Computed values

crystal; case; functional; result
gaseous HCOOH; name: formic acid; ωB97X-D3(BJ); "net charge on the OH group from Hirshfeld population analysis 0.02 e; net charge on the CH group from Hirshfeld population analysis 0.26 e; charge from Hirshfeld population analysis on the O atom with no H attached -0.28 e"
gaseous HOCO⁺; singlet, cation of: hydroxyformyl radical; ωB97X-D3(BJ); "net charge on the OH group from Hirshfeld population analysis 0.38 e; Hirshfeld partial charge on carbon 0.56 e; charge from Hirshfeld population analysis on the O atom with no H attached 0.06 e"